AgCu4Zn5 (space group P4/mmm)
functional: vdW-DF3-opt1
calculated band gap: 0.00 eV

HfAs (space group Cmcm), (001) slab, 17.5 Å film
functional: optB86b-vdW
calculated band gap: 0.00 eV